| Crystal | System | Functional | E_strained − E_unstrained [meV atom⁻¹] | Mean in-plane normal stress in the tension-positive convention [GPa] |
|---|---|---|---|---|
| WZ indium(III) arsenide | +2% biaxial strain in the (0001) plane | GFN1-xTB (tight binding) | 6.033 | 1.687 |
| zinc blende mercuric selenide | +3% biaxial strain in the (001) plane | MACE-MPA-0 (machine-learned potential) | 5.518 | 0.945 |